First-principles data

Task: estimate the HSE12 result for a neutral Ga vacancy (next to 6 Cu, 7 Ga and 1 Sc) in ScCu5Ga7 (C2) (26-atom cell).
Answer: N(E) within ~0.4 eV of E<sub>F</sub> 0.221 states/eV per atom

Q: What does DFT-HSE06 give for MnFe<sub>6</sub>Pt<sub>3</sub>Ni<sub>4</sub> (P4mm, #99)?
A: The N(E) within ~0.4 eV of E<sub>F</sub> is 0.433 states/eV per atom, the spin polarization near E<sub>F</sub> is -48.38 % and the largest local spin magnetic moment μ<sub>spin</sub> is 4.041 μB.

Task: estimate the HSE12s result for a Ga atom occupying a B lattice site (Ga<sub>B</sub>) in ThRh<sub>2</sub>B<sub>2</sub>C (I4/mmm, #139) (1 in 10).
Answer: N(E) within ~0.4 eV of E<sub>F</sub> 0.157 states/eV per atom

Q: What does DFT-PBEsol give for a neutral Au antisite on the In site (Au<sub>In</sub>) in Au<sub>8</sub>CuIn<sub>2</sub> (Immm, #71) (33-atom cell)?
A: The N(E) within ~0.4 eV of E<sub>F</sub> is 0.313 states/eV per atom.